{"formula": "Sc4ZrO", "sg": "C2/c", "xc": "r2SCAN meta-GGA", "lattice constant a [Å]": 14.33, "lattice constant b [Å]": 5.695, "lattice constant c [Å]": 6.076, "density [g/cm³]": 3.982, "mean distance to the nearest neighbour [Å]": 2.389, "β of the conventional cell [°]": 105.1}
{"formula": "C5H5BrClN", "sg": "Pca21", "case": "at 0.5 GPa", "xc": "r2SCAN+D3(BJ)", "remark": "doubtful", "hole mass (harmonic mean over directions) [m_e]": 3.982}
{"formula": "Sn2ZrGe3Se12", "sg": "P1", "xc": "DFT (PBEsol)", "remark": "doubtful", "hole mass (harmonic mean over directions) [m_e]": 1.898}
{"formula": "Co5Al", "sg": "P4/mmm", "xc": "r2SCAN meta-GGA", "magnetic moment [μB/atom]": 1.43}
{"formula": "Cs4CuAgAs2", "sg": "C2/m", "xc": "HSE06 hybrid DFT", "calculated smallest direct gap [eV]": 1.732}
{"formula": "PbSrInSbO6", "sg": "F-43m", "case": "in the PbSrBiSbO6 lattice", "xc": "CAM-B3LYP", "calculated band gap [eV]": 4.82}
{"formula": "POCl3", "sg": "Pmn21", "case": "at 4.5 GPa", "xc": "HSE06+D3", "volume [Å³/atom]": 21.6}
{"formula": "ZnFeCr3AlSe8", "sg": "R3m", "xc": "vdW-DF2", "remark": "not the ground state", "density of states within about 0.4 eV of the Fermi level [states/eV per atom]": 0.367, "spin polarisation near the Fermi level [%]": -15.23, "largest spin moment on one atom [μB]": 3.070}
{"formula": "Ti3Au2In", "sg": "P4/mmm", "case": "at 8 GPa", "xc": "DFT (PBEsol)", "lattice constant a [Å]": 2.875, "lattice constant c [Å]": 11.75, "density [g/cm³]": 11.16, "mean distance to the nearest neighbour [Å]": 2.790, "shortest distance from In to its first shell of neighbours [Å]": 2.875, "longest distance from In to its first shell of neighbours [Å]": 2.912}
{"formula": "cotunnite HfO2", "case": "under uniaxial strain of +2% in the [010] direction", "xc": "r2SCAN meta-GGA", "median energy of the optical transitions [eV]": 9.436, "energy relative to the unstrained cell [meV/atom]": 3.366, "uniaxial stress, positive in tension [GPa]": 5.631}
{"formula": "SnCd3S4", "sg": "Pm", "xc": "PET-OMat-S (machine-learned potential)", "volume [Å³/atom]": 27.5}
{"formula": "ScInCS", "sg": "P2/m", "case": "under uniaxial strain of +1% in the [001] direction", "xc": "HSE06 hybrid DFT", "calculated band gap [eV]": 0.00}
{"formula": "CsTaAs2O8", "sg": "C2/m", "case": "-1% biaxial strain in the (010) plane", "xc": "HSE06 hybrid DFT", "calculated band gap [eV]": 4.99}
{"formula": "WRh2Co", "sg": "Ama2", "xc": "AM05", "density of states within about 0.2 eV of the Fermi level [states/eV per atom]": 0.756, "spin polarisation near the Fermi level [%]": 2.23, "largest spin moment on one atom [μB]": 0.527}
{"formula": "In7Pb5", "sg": "Pmm2", "case": "+2.25% biaxial strain in the (001) plane, other dimensions held", "xc": "DFT (PBEsol)", "remark": "doubtful", "energy relative to the unstrained cell [meV/atom]": 8.058}
{"formula": "CdHgSSe", "sg": "P3m1", "case": "under biaxial strain of -2.4% in the (0001) plane, other dimensions fixed", "xc": "r2SCAN meta-GGA", "lowest optical phonon at the zone centre (negative if imaginary) [cm⁻¹]": 19.11}